When the (100) surface of La3B2N4 in Immm (7.2 Å film) is calculated with PBEsol, the calculated band gap is 0.00 eV.

We ran HISS+SOC on monoclinic Au in C2/m, #12 and found that its calculated band gap is 0.00 eV. In experiments on Au (Fm-3m), the band gap is 0 eV (a metal, no gap).

When the (100) surface plane of orthorhombic Rh5Ge2Si in Pbam, #55 (t_film = 10.7 Å) is calculated with HISS, the calculated band gap is 0.00 eV.

When the (0001) surface plane of rhombohedral Ta4Mo3 in R-3m, #166 (t_film = 6.5 Å) is calculated with r2SCAN, the calculated band gap is 0.00 eV.